First-principles data

r2SCAN+rVV10 gives the band of the Mo-O stretch of O bonded to Mo (one mode per cell) at the reacting site before the step O-MoOCl3* + H2O → O-MoOCl2(OH)* + HCl (earlier: MoOCl4 binds at O-H and loses Cl as HCl) on α-cristobalite SiO2(101) surface with 4.9 single silanol groups per nm² (A_cell = 1.6 nm²) (remark: not checked against measurements) an IR intensity per cell from the dynamic dipole normal to the surface of 11 km/mol.